First-principles data

formula	space group	case	theory	remark	result
Si2CO6	C2	Sb substituting for Si, 25% Sb	r2SCAN	-	total spin magnetic moment of the cell 1 Bohr magnetons; maximum site-projected spin moment 0.175 Bohr magnetons
ZnAl<sub>2</sub>SiO<sub>6</sub>	P-3m1	Nb<sub>Si</sub>, 1 in 4	LDA	doubtful: the moment doesn't fit the electron count, so bands are partly filled on this k-mesh	total spin magnetic moment of the cell 1.193 Bohr magnetons; maximum site-projected spin moment 0.910 Bohr magnetons
Ga<sub>6</sub>P<sub>5</sub>As	Cm	neutral V<sub>Ga</sub> (site 3 of 6), 36-atom cell	r2SCAN	doubtful: the moment doesn't fit the electron count, so bands are partly filled on this k-mesh	total spin magnetic moment of the cell 0.752 Bohr magnetons; maximum site-projected spin moment 0.075 Bohr magnetons
Fe<sub>2</sub>Se<sub>3</sub>O<sub>9</sub>	P6<sub>3</sub>/m	neutral V<sub>Fe</sub>, 28-atom cell	PBEsol	not the ground state	total spin magnetic moment of the cell 10 Bohr magnetons; maximum site-projected spin moment 3.524 Bohr magnetons
HfSeS	P-3m1	I substituting for Se (site 1 of 2), 1 in 16	PBE+rVV10L	doubtful	total spin magnetic moment of the cell 0.217 Bohr magnetons; maximum site-projected spin moment 0.032 Bohr magnetons
CrFeO<sub>3</sub>	R-3	Ni<sub>Fe</sub>, 1 in 8	PBE	-	total spin magnetic moment of the cell 14 Bohr magnetons; maximum site-projected spin moment 3.508 Bohr magnetons
tausonite (SrTiO<sub>3</sub>)	-	vanadium on the titanium site, 25% V	SCAN	-	total spin magnetic moment of the cell 1 Bohr magnetons; maximum site-projected spin moment 0.788 Bohr magnetons
PbSi<sub>4</sub>C<sub>5</sub>	I-4	neutral V<sub>Si</sub>, 30-atom cell	PBE	-	total spin magnetic moment of the cell 2 Bohr magnetons; maximum site-projected spin moment 0.219 Bohr magnetons
stishovite (SiO<sub>2</sub>)	P4<sub>2</sub>/mnm	N<sub>O</sub>, 6.25% N	LDA	-	total spin magnetic moment of the cell 0.999 Bohr magnetons
AgTaO<sub>3</sub>	R-3c	Mo<sub>Ta</sub>, 1 in 8	LDA	doubtful	total spin magnetic moment of the cell 0.332 Bohr magnetons; maximum site-projected spin moment 0.130 Bohr magnetons
Sc2GaAlO6	R3	neutral Al vacancy, 40-atom cell	PBEsol	-	total spin magnetic moment of the cell 2.999 Bohr magnetons; maximum site-projected spin moment 0.333 Bohr magnetons
InGa<sub>3</sub>AlP<sub>5</sub>	R3m	neutral V<sub>Ga</sub> (site 1 of 3), 40-atom cell	r2SCAN	doubtful: the moment doesn't fit the electron count, so bands are partly filled on this k-mesh	total spin magnetic moment of the cell 1.178 Bohr magnetons; maximum site-projected spin moment 0.336 Bohr magnetons
In<sub>2</sub>Ga<sub>2</sub>AlP<sub>5</sub>	Cm	Hf<sub>In</sub> (site 1 of 2), 1 in 6	PBE	doubtful	total spin magnetic moment of the cell 0.111 Bohr magnetons; maximum site-projected spin moment 0.067 Bohr magnetons
SnSi<sub>5</sub>C<sub>6</sub>	P3m1	Sb<sub>Si</sub> (site 2 of 5), 1 in 20	PBEsol	doubtful	total spin magnetic moment of the cell 0.208 Bohr magnetons; maximum site-projected spin moment 0.007 Bohr magnetons
In<sub>2</sub>GaB<sub>3</sub>N<sub>3</sub>P<sub>3</sub>	P31m	neutral P<sub>i</sub>, 36-atom cell	optB88-vdW	doubtful	total spin magnetic moment of the cell 0.407 Bohr magnetons; maximum site-projected spin moment 0.080 Bohr magnetons
AuAlC2N4	C2/m	neutral Al interstitial, 24-atom cell	revPBE	doubtful	total spin magnetic moment of the cell 0.000 Bohr magnetons; maximum site-projected spin moment 0.000 Bohr magnetons
scheelite SrWO<sub>4</sub>	I4<sub>1</sub>/a	N<sub>O</sub>, 12.5% N	r2SCAN	-	total spin magnetic moment of the cell 1 Bohr magnetons; maximum site-projected spin moment 0.534 Bohr magnetons
AuI	P4<sub>2</sub>/ncm	Te<sub>I</sub>, under +3% of biaxial strain in the (001) plane, 25% Te	r²SCAN+D4	doubtful: the moment doesn't fit the electron count, so bands are partly filled on this k-mesh	total spin magnetic moment of the cell 0.788 Bohr magnetons; maximum site-projected spin moment 0.381 Bohr magnetons
C	-	N<sub>C</sub> in a sheet, 1 in 32	HSE06	doubtful	total spin magnetic moment of the cell 1 Bohr magnetons
InAlN2	P3m1	neutral N vacancy (next to 3 Al and 1 In), 36-atom cell	WC	doubtful	total spin magnetic moment of the cell 0.458 Bohr magnetons; maximum site-projected spin moment 0.042 Bohr magnetons
α-Si<sub>3</sub>N<sub>4</sub>	-	neutral V<sub>N</sub> (site 4 of 4), 28-atom cell	PBEsol	-	total spin magnetic moment of the cell 0.999 Bohr magnetons; maximum site-projected spin moment 0.106 Bohr magnetons
half-Heusler TiNiSn	F-43m	La substituting for Ti, 1 in 8	PBE	doubtful: the moment doesn't fit the electron count, so bands are partly filled on this k-mesh	total spin magnetic moment of the cell 0.761 Bohr magnetons; maximum site-projected spin moment 0.093 Bohr magnetons
InGa3Se3S	P3m1	Sb substituting for Se (site 3 of 3), 1 in 12	LDA	doubtful	total spin magnetic moment of the cell 0.000 Bohr magnetons; maximum site-projected spin moment 0.000 Bohr magnetons
Al<sub>7</sub>Te<sub>10</sub>	R32	Si<sub>Al</sub> (site 3 of 3), 1 in 14	PBE+D3(BJ)	doubtful: the moment doesn't fit the electron count, so bands are partly filled on this k-mesh	total spin magnetic moment of the cell 0.817 Bohr magnetons; maximum site-projected spin moment 0.119 Bohr magnetons
chalcopyrite MgGeP<sub>2</sub>	-	neutral V<sub>Mg</sub>, 32-atom cell	PBE	doubtful: the moment doesn't fit the electron count, so bands are partly filled on this k-mesh	total spin magnetic moment of the cell 1.185 Bohr magnetons; maximum site-projected spin moment 0.098 Bohr magnetons
GaBP2	R3m	neutral P vacancy (next to 3 B and 1 Ga), 28-atom cell	PBEsol+D3	doubtful	total spin magnetic moment of the cell 0.000 Bohr magnetons; maximum site-projected spin moment 0.000 Bohr magnetons
ordered Ge<sub>1.5</sub>Si<sub>1.5</sub>N<sub>4</sub>	R3	In<sub>Ge</sub>, 1 in 6	PBE+D3	doubtful	total spin magnetic moment of the cell 0.033 Bohr magnetons; maximum site-projected spin moment 0.020 Bohr magnetons
Na<sub>3</sub>OCl	Pm-3m	S<sub>Cl</sub>, 1 in 8	PW91	-	total spin magnetic moment of the cell 0.995 Bohr magnetons; maximum site-projected spin moment 0.124 Bohr magnetons
NiO	R-3m	Al<sub>Ni</sub>, 1 in 14	PBEsol+U	doubtful: the moment doesn't fit the electron count, so bands are partly filled on this k-mesh	total spin magnetic moment of the cell 1.48 Bohr magnetons; maximum site-projected spin moment 1.612 Bohr magnetons
ZnGeN2	R-3m	neutral Zn vacancy, 28-atom cell	PBEsol+D3	doubtful: the moment doesn't fit the electron count, so bands are partly filled on this k-mesh	total spin magnetic moment of the cell 0.500 Bohr magnetons; maximum site-projected spin moment 0.015 Bohr magnetons
Sc<sub>3</sub>Ga<sub>2</sub>AlN<sub>6</sub>	Cm	neutral V<sub>Ga</sub> (site 2 of 2), 36-atom cell	r²SCAN+rVV10	doubtful	total spin magnetic moment of the cell 3 Bohr magnetons
BaAgBi	P6<sub>3</sub>/mmc	neutral H<sub>i</sub>, 24-atom cell	r²SCAN+D3(BJ)	doubtful: the moment doesn't fit the electron count, so bands are partly filled on this k-mesh	total spin magnetic moment of the cell 0.503 Bohr magnetons; maximum site-projected spin moment 0.069 Bohr magnetons